The Al-C pair (Al_B–C_B) in hexagonal BN (at the measured lattice, charge 0, spin 1/2, about C1 symmetry, nucleus: B with 3 N at 1.45 Å, 2.48 Å from the atom with the most spin) was studied in HSE06 (remark: in a test radical the isotropic part was over 25% off the all-electron value), where its ¹¹B Fermi contact term A_iso equals 1.79 MHz and its dipolar hyperfine coupling T of ¹¹B (A∥ = a_iso + 2T) equals 1.55 MHz.